Ca₅MgTe₆ (space group C2/m)
functional: r2SCAN+rVV10
Ca phonon band center: 162 cm^-1
Mg phonon band center: 146 cm^-1
Te phonon band center: 93 cm^-1

Mg2C3 (space group Pnnm)
functional: r2SCAN
minimum C–C interatomic distance: 1.32 Å
NN Mg–C separation: 2.19 Å